Simulation summary

formula & symmetry & method & average volume per atom [A^3/atom] \\
\hline
monoclinic Ni3AsP & P2_1/c & r²SCAN & 13 \\
monoclinic Rb2Li2CeO4 & C2/m & r²SCAN & 15 \\